ωB97M-V with measured sublimation enthalpies run on reaction Ru(acac)2(CO)2(g) + 19/3 O3(g) → Ru(s) + 6 CO2(g) + 6 CO(g) + 7 H2O(g), acac: acetylacetonate (remark: this method missed its lab check) finished: reaction enthalpy at 298 K = -48.74 eV